First-principles data

We ran RPBE at r²SCAN's lattice on interstitial Si (Si_i) in 3C-silicon carbide (F-43m, No. 216) (3C polytype, charge +4, Td symmetry, atom: the defect's Si, with 4 C and 6 Si as neighbours) and found that its single-atom (Einstein) wavenumber (stiffest axis, with all other atoms held) is 553 cm-1.